DFT results

DFT (LDA) predicts that MgCdPI in P3m1 has an elastic constant C33 of 36.23 GPa and an elastic constant C44 of 1.88 GPa.
rev-vdW-DF2 predicts that TaHfSe4 in P-6m2 has an elastic constant C33 of 42.75 GPa, an elastic constant C44 of 13.88 GPa and a Poisson's ratio (Hill average) of 0.260.